Computed values

Task: estimate the rev-vdW-DF2 result for the band of the Mo-O stretch of O bonded to Mo (one mode per cell) at the reacting site after the step O-H* + O-MoOCl3* → (O)2MoOCl2* + HCl (earlier: MoOCl4 binds at O-H and loses Cl as HCl) on amorphous SiO2 with 4.1 OH per nm² (1.5 nm² cell) (remark: such values missed their lab check in r2SCAN+rVV10; one small patch, and a learned potential made the glass; the product may have lower forms).
Answer: harmonic wavenumber 1024 cm-1

Task: estimate the ωB97M-V//ωB97X-D3(BJ) result for gaseous TiCl2(hfac) (name: dichloro(hexafluoroacetylacetonato)titanium) (remark: not checked against measurements).
Answer: adiabatic ionization energy 8.00 eV

Q: What does RPBE ΔSCF on r2SCAN+rVV10 geometries give for an F atom (bonded to W, and to 2 Co of the surface) of intact adsorbed WF6 on bare Co(0001) (coverage 1.19 per nm²) (remark: not checked against measurements; partly dissociated, with a bond stretched by over 18%)?
A: The core-level F 1s binding-energy shift (relative to F bonded to W in gaseous WF6, after adding the adsorbate-free surface's work function) is -4.72 eV.

Task: estimate the rev-vdW-DF2 result for Si_S in free-standing monolayer GaS (remark: a lower bound, as the guest's own compounds aren't counted; not checked against measurements).
Answer: formation energy when neutral (Ga-rich, with Si from diamond-structure Si) 1.87 eV and formation energy when neutral (S-rich, with Si from diamond-structure Si) 3.15 eV

Task: estimate the r2SCAN+rVV10 result for one S atom on freestanding graphene with a single-ring hole passivated by 6 H atoms, one on each rim atom (at a site where it displaces an atom of the sheet) (remark: bonds of the sheet break open).
Answer: distance from the sheet's mid-plane 1.40 Å, lateral distance from the defect's centre 1.47 Å, shortest distance from the guest S to the sheet's H 1.34 Å and shortest distance from the guest S to the sheet's C 1.78 Å

Q: What does r2SCAN give for the 10 O atoms (those within 4 Å of the defect) at an O vacancy (charge +2; the missing O was bonded to 4 In; nearest metals In at 2.1 Å, In at 2.3 Å, In at 2.5 Å, In at 2.6 Å and In at 3.3 Å) in amorphous In-Zn-O with In:Zn = 2:1 (remark: not checked against measurements; a learned potential made the glass; without the cell's charged background, about 0.2 eV higher per unit of positive charge)?
A: The mean initial-state O 1s binding-energy shift (relative to the same atoms without the defect) is 0.36 eV.

Q: What does RPBE//rev-vdW-DF2 give for CH3C(CH3)NCCHN adsorbed on the Co/Si-terminated CoSi2(110) surface (remark: the same calculation in rev-vdW-DF2 missed its lab check)?
A: The formation energy (against CH4(g), NH3(g) and H2(g)) is 6.98 eV.

Task: estimate the r2SCAN-D4//ωB97X-D3(BJ) result for the gas-phase protolysis Si(CH3)3(N(CH3)2) + CH3C(O)OH → Si(CH3)3(OC(CH3)(O)) + HN(CH3)2 (remark: the same calculation in ωB97M-V missed its lab check on activation energies).
Answer: activation enthalpy at 298 K (from separated reactants, singlet path) 5.0 kJ/mol

Q: What does rev-vdW-DF2 give for the reaction Ta(CH3O)(NH3)* → Ta(CH3O)(NH2)* + H* on N-terminated ε-TaN(10-11)?
A: The N-H distance in the transition state (breaking bond) is 1.32 Å, the magnitude of the transition state's imaginary frequency (rigid slab) is 1264 cm-1, the net Bader charge on the adsorbate in the transition state is 0.60 e and the zero-point correction to the forward barrier is -0.17 eV.

Q: What does RPBE ΔSCF on r2SCAN+rVV10 geometries give for an O atom (in ClMoO2; bonded to Mo, and to Cu of the surface) of the adsorbed product of the step MoO2Cl2 → MoO2Cl* + Cl* on bare Cu(110) (coverage 0.93 per nm²) (remark: not checked against measurements; not fully relaxed in its magnetic state; the product may have lower forms)?
A: The core-level O 1s binding-energy shift (relative to O bonded to Mo in gaseous MoO2Cl2, after adding the adsorbate-free surface's work function) is -3.73 eV.

Q: What does PBEsol give for layered hexagonal (held flat) AlN with Mg on 8.33% of the cation sites and Ti on 8.33% of the cation sites (clamped to the wurtzite phase's (0001) plane at -2% biaxial strain, one quasi-random Al40Mg4Ti4N48 cell) (remark: not checked against measurements)?
A: The lattice constant a is 3.093 Å and the lattice constant c is 4.506 Å.

Task: estimate the HSE06 on r2SCAN geometries result for an O atom (bonded to 2 In and 2 Ga; to 2 In and 1 Ga without the defect; 3.39 Å from the defect) at an O vacancy (charge +2; the missing O was bonded to 1 In and 2 Ga; nearest metals In at 2.4 Å, Ga at 2.5 Å, Ga at 2.6 Å, Ga at 2.8 Å and Ga at 3.2 Å) in amorphous In-Ga-O with In:Ga = 1:2 (remark: such values missed their lab check; a learned potential made the glass; includes a lasting rearrangement of the glass).
Answer: quadrupole coupling C_Q of ¹⁷O -2.05 MHz

Q: What does PBEsol ΔSCF on r2SCAN+rVV10 geometries give for a surface Ge atom (bonded to 3 Ge, and to O of the adsorbate; 0.4 Å below the adsorbate-free surface's top heavy atom) beside the adsorbed product of the step MeOH → OMe* + H* (MeOH dissociates at a bond to H) on bare Ge(100), with buckled dimers (p(2×2)) (coverage 0.78 per nm²) (remark: a 3p hole stands in for the 3d one; the product may have lower forms)?
A: The core-level Ge 3d5/2 binding energy (from the vacuum level of the adsorbate-free surface, calibrated to one measured line) is 34.30 eV and the core-level Ge 3d5/2 binding-energy shift (relative to the substrate's own line) is 0.47 eV.

Task: estimate the LAK on r2SCAN geometries result for an O atom (bonded to 1 In, 1 Ga and 1 Zn; 3.48 Å from the defect) at interstitial H (charge -1; as a hydroxyl; nearest metals Zn at 2.5 Å, In at 2.6 Å, In at 2.6 Å, Ga at 2.6 Å and In at 2.9 Å) in amorphous oxide with a metal composition of In:Ga:Zn = 3:1:1 (remark: such values missed their lab check; a learned potential made the glass; metals trap two of the electrons, and in HSE06 such forms are almost never as stable as charge +1; includes a lasting rearrangement of the glass).
Answer: quadrupole coupling C_Q of ¹⁷O 4.12 MHz

Task: estimate the HISS result for a regular Si-O bond in the near-interface region of SiO2 on the (001) surface of Si0.75Ge0.25 strained to Si (0.8 Å into the amorphous SiO2 from interface 1, total charge 0, reaction: Si-O + HF → Si-F + H-O) (remark: one path at one site in one model; not checked against measurements).
Answer: energy of the initial state relative to the neutral site alone and HF in the gas -0.08 eV, energy of the transition state relative to the neutral site alone and HF in the gas 1.70 eV and energy of the final state relative to the neutral site alone and HF in the gas 1.30 eV

Task: estimate the r2SCAN-D4/SMD//B3LYP-D4 result for the aqueous cleavage of the Si-Si bond of Si(OH)3-SiH2PH2 (a cluster model of phosphorus-doped silicon) by water (3 further explicit waters, in pure water, associative path) (remark: this method missed its lab check; the change with temperature is unreliable).
Answer: log10 of the Eyring rate per bond in s⁻¹ (80 °C, in pure water) -1.6 and log10 of the Eyring rate per bond in s⁻¹ (160 °C, in pure water) -0.6

Q: What does PBE0-D3(BJ)/SMD//B3LYP-D4 with 12 explicit outer waters give for the association of [MoO3(OH)]⁻ with C4H6O5 in aqueous solution, yielding [MoO2(C4H4O5)(OH)(H2O)]⁻ (ligand, in any protonation state: L-malate) (remark: not checked against measurements, and ωB97M-V/SMD's mean absolute error on binding constants is 2.5 log units)?
A: The log10 of the equilibrium constant at 25 °C is 0.7.

Task: estimate the r2SCAN ΔSCF on r2SCAN+rVV10 geometries result for a C atom (bonded to H, 2 C and Ru, and to Ru of the surface; one of 2 alike) of intact adsorbed Ru(EtCp)2 on clean Ru(0001) (coverage = 0.99/nm2) (remark: not checked against measurements; at best metastable, as a reacted form is lower).
Answer: core-level C 1s binding-energy shift (relative to C bonded to H, 2 C and Ru in gaseous Ru(EtCp)2, a mean over 2 such atoms, after adding the adsorbate-free surface's work function) 0.13 eV, initial-state part of the C 1s shift (relative to C bonded to H, 2 C and Ru in gaseous Ru(EtCp)2, a mean over 2 such atoms, after adding the adsorbate-free surface's work function) 2.31 eV and final-state (screening) part of the C 1s shift (relative to C bonded to H, 2 C and Ru in gaseous Ru(EtCp)2, a mean over 2 such atoms, after adding the adsorbate-free surface's work function) -2.18 eV

Task: estimate the ωB97X-D3(BJ) result for the post-reaction complex for the gas-phase silyl transfer MoCl4 + Si2Cl6 → Mo(SiCl3)Cl3 + SiCl4 (total spin 1).
Answer: entropy at 298 K and 1 bar relative to the separated reactants -143.3 J/(mol K), total Hirshfeld charge on the first reactant's atoms 0.02 e and net spin population on the first reactant's atoms 1.93

Q: What does r2SCAN give for S on O's site in beta-Ga2O3 [C2/m] (charge +4, on the O site with 3 Ga at 1.84 to 1.94 Å) (remark: such values missed their lab check; metastable, as the same atoms form a lower defect)?
A: The initial-state O 1s binding-energy shift from the perfect crystal (one atom 2.0 Å from the defect's centre) is 3.64 eV, the initial-state O 1s binding-energy shift from the perfect crystal (one atom 2.1 Å from the defect's centre) is 3.23 eV, the initial-state O 1s binding-energy shift from the perfect crystal (one atom 2.7 Å from the defect's centre) is 1.73 eV, the initial-state O 1s binding-energy shift from the perfect crystal (one atom 2.8 Å from the defect's centre) is 1.49 eV, the initial-state O 1s binding-energy shift from the perfect crystal (one atom 2.9 Å from the defect's centre) is 1.42 eV and the initial-state O 1s binding-energy shift from the perfect crystal (one atom 3.0 Å from the defect's centre) is 1.26 eV.

Task: estimate the HSE06 ΔSCF on r2SCAN+rVV10 geometries result for an O atom (bonded to O and 2 Hf of the surface) of adsorbed atomic O on HfO2(-111) (monoclinic, clean surface) (coverage = 0.76/nm2) (remark: its lab check passed, but had no case like this; less sure, as electrons probably drifted into a level that the hole pulls down).
Answer: core-level O 1s binding energy (from the vacuum level of the adsorbate-free surface, calibrated to one measured line) 537.96 eV and core-level O 1s binding-energy shift (relative to the substrate's own line) 2.48 eV

Task: estimate the HSE06 result for a pair made of an O-site vacancy and a Li-on-Mg substitution in magnesium monoxide (MgO) (charge 0, spin 1/2, about C4v symmetry, nucleus: O with 6 Mg at 2.09 to 2.13 Å, 3.67 Å from the atom with the most spin, mean of 4 alike).
Answer: principal ¹⁷O hyperfine value (smallest in size) -12.5 MHz, principal ¹⁷O hyperfine value (middle in size) -12.5 MHz, principal ¹⁷O hyperfine value (largest in size) -21.0 MHz and core-polarization part of the isotropic ¹⁷O hyperfine coupling 1.98 MHz

Q: What does r2SCAN+rVV10 on rescaled r2SCAN geometries give for interstitial Br in Pd [Fm-3m] (under 1 bar of Br2, if no compound forms) (remark: not checked against measurements; run without spin, though r2SCAN would give the crystal moments; the small cell strains the interstitial, raising its energy)?
A: The log10 of the solubility in Br atoms per host atom (100 °C) is -58.2, the log10 of the solubility in Br atoms per host atom (400 °C) is -34.5 and the log10 of the solubility in Br atoms per host atom (800 °C) is -23.5.

Q: What does r2SCAN give for InAlP2 (space group P-4m2) in which Ge replaces 3.12% of the Al atoms (3.4×10²⁰ cm⁻³) (ordered alloy supercell, periodic charge-neutral doping, pristine r2SCAN lattice constants, SOC not included) (remark: not checked against measurements; one dopant per cell can't show mixed charge states)?
A: The number of free carriers per dopant in the host's bands is 0.00.